First-principles data

We ran PBE on Co2PdPt (P4mm) (-1.2% equibiaxial strain in (110)) and found that its a is 2.680 Å, its c-axis length is 22.19 Å, its D_calc is 13.11 g/cm3, its average nearest-neighbour interatomic distance is 2.627 Å, its smallest first-neighbour distance of palladium is 2.623 Å and its longest Pd bond length in the first coordination shell is 2.680 Å. We ran PBE+D3(BJ) on In4SSe2Te (R3m) and found that its a is 4.078 Å, its c-axis length is 49.87 Å, its D_calc is 5.389 g/cm3 and its average nearest-neighbour interatomic distance is 2.681 Å. When Bi3GeSbTe7 (P3m1) (pressurized to 4 GPa) is calculated with rev-vdW-DF2, the a is 4.257 Å, the c-axis length is 23.09 Å, the D_calc is 7.857 g/cm3, the average nearest-neighbour interatomic distance is 3.012 Å, the smallest first-neighbour distance of antimony is 2.981 Å and the longest Sb bond length in the first coordination shell is 3.130 Å. We ran PBEsol on SiMo4Ge7 (Pm) (+1% biaxial strain in the (001) plane) and found that its a is 6.342 Å, its cell parameter along the b axis is 3.456 Å, its c-axis length is 8.469 Å, its D_calc is 8.234 g/cm3, its average nearest-neighbour interatomic distance is 2.575 Å and its smallest first-neighbour distance of silicon is 2.499 Å. When CsCl-type BrCs (pressurized to 1 GPa) is calculated with r2SCAN, the a is 4.246 Å, the D_calc is 4.617 g/cm3, the average nearest-neighbour interatomic distance is 3.677 Å, the smallest first-neighbour distance of cesium is 3.677 Å, the longest Cs bond length in the first coordination shell is 3.677 Å and the relative volume variation is -5.418 %. Experimentally, BrCs (CsCl type, Pm-3m) at ambient pressure has a = 4.286 Å (298 K). Experimentally, BrCs (Pm-3m) at ambient pressure has a density of 4.44 g/cm³ (Tl-activated scintillator). We ran PBE on LiY3Pd2Hg2 (R-3m) and found that its a is 4.645 Å, its c-axis length is 31.85 Å, its D_calc is 7.431 g/cm3 and its average nearest-neighbour interatomic distance is 2.872 Å. We ran PBE on Hf3NbN4 (P-1) (C2/m order with 42% unlike pairs) and found that its a is 3.180 Å, its cell parameter along the b axis is 5.497 Å, its c-axis length is 5.578 Å, its D_calc is 12.38 g/cm3 and its average nearest-neighbour interatomic distance is 2.229 Å. We ran rev-vdW-DF2 on PdSe4Zr (P2/m) (uniaxially strained by +1.2% along [001]) and found that its a is 5.845 Å, its cell parameter along the b axis is 3.766 Å, its c-axis length is 6.190 Å, its D_calc is 6.261 g/cm3, its average nearest-neighbour interatomic distance is 2.600 Å and its smallest first-neighbour distance of selenium is 2.556 Å.